First-principles data

[r2SCAN+rVV10] Y2RuTe2 (P-3m1, no. 164), (02-21) face (remark: perhaps lowered by a distortion): surface energy = 0.36 J/m2
[DFT-r2SCAN] BaSrCaTeO6 (R3, no. 146), (10-11) face: surface energy = 1.22 J/m2
[r2SCAN+rVV10] CaPbS2 (I41/amd), (001) surface: surface energy = 0.51 J/m2
[DFT-r2SCAN] CaPd2As2 (I4/mmm, no. 139), (1 0 3) face: surface energy = 0.62 J/m2
[r2SCAN+U] BaBi2O4 (C2/c, no. 15), (3 1 -2) face: surface energy = 0.25 J/m2
[DFT-r2SCAN] Y3PdCu (R3, no. 146), (11-20) face: surface energy = 1.14 J/m2
[DFT-r2SCAN] Mg15BeO16 (P4_2/nmc, no. 137), (1 0 1) face (remark: perhaps lowered by a distortion): surface energy = 0.59 J/m2
[DFT-r2SCAN] α-Ti (P63/mmc), (11-22) surface: surface energy = 2.27 J/m2 [measured: Ti (P63/mmc): mean surface energy 1.7 J/m²]
[DFT-PBEsol] CaLaGe3 (Cmcm, no. 63), (1 5 0) face: surface energy = 0.74 J/m2
[DFT-r2SCAN] Ca7Cu8NiO16 (Pmm2, no. 25), (2 0 1) face (remark: may be polar): surface energy = 1.19 J/m2
[DFT-r2SCAN] Pt3CuAl (Cmcm, no. 63), (0 1 0) face: surface energy = 1.68 J/m2
[DFT-r2SCAN] FeCoB (P4/mbm, no. 127), (0 0 1) face: surface energy = 2.93 J/m2
[DFT-r2SCAN] langbeinite-type Cs2Mg2Mo3O12, (1 0 0) face: surface energy = 0.47 J/m2
[r2SCAN+rVV10] Ba2InSb2F (P2_12_12_1, no. 19), (0 1 1) face: surface energy = 0.66 J/m2
[DFT-r2SCAN] LaYN2 (Pna2_1, no. 33), (0 0 1) face (remark: may be polar): surface energy = 1.01 J/m2
[DFT-r2SCAN] Cs4Cu2Mg2Ga2Se5S3 (C2, no. 5), (2 0 -1) face: surface energy = 0.27 J/m2
[DFT-r2SCAN] Be2Ga2Al4O11 (C2/c, no. 15), (1 0 0) face: surface energy = 1.60 J/m2
[DFT-r2SCAN] scheelite-type ThGeO4, (0 0 1) face: surface energy = 1.08 J/m2
[r2SCAN+rVV10] TlO(OH) (R3m, no. 160), (11-20) face: surface energy = 0.90 J/m2
[DFT-r2SCAN] Pt4Cu (I4/m, no. 87), (1 0 0) face: surface energy = 1.98 J/m2
[DFT-r2SCAN] Al2GeSe (Pna2_1, no. 33), (2 1 0) face: surface energy = 0.69 J/m2
[DFT-r2SCAN] Ni8Zn3Si13 (F-43m, no. 216), (3 3 1) face, spin-restricted: surface energy = 1.52 J/m2
[DFT-r2SCAN] Hf5Pd25Te8 (I4/m, no. 87), (0 0 1) face: surface energy = 0.06 J/m2
[DFT-r2SCAN] AgCuCdSiSe4 (I-4, no. 82), (1 1 0) face: surface energy = 0.49 J/m2
[DFT-r2SCAN] Mg2Pt7Au (P4/mmm, no. 123), (0 0 1) face: surface energy = 1.27 J/m2
[DFT-r2SCAN] HfTa2Fe2CuInSb2 (Imm2, no. 44), (1 1 0) face, spin-restricted: surface energy = 2.14 J/m2
[DFT-r2SCAN] LiSrBiMoO6 (R3, no. 146), (0001) face: surface energy = 0.47 J/m2
[DFT-r2SCAN] MoGa2 (Cmcm, no. 63), (0 1 0) face: surface energy = 1.40 J/m2
[DFT-r2SCAN] Sm4Re3Al5 (C222_1, no. 20), (1 1 0) face: surface energy = 1.45 J/m2
[DFT-PBEsol] Zr4NiGe (I422, no. 97), (3 1 0) face, spin-restricted: surface energy = 2.04 J/m2
[r2SCAN+rVV10] α-SnSe (Pnma), (100) surface: surface energy = 0.27 J/m2
[DFT-r2SCAN] Ta7WSi16 (P222, no. 16), (0 0 1) face: surface energy = 2.25 J/m2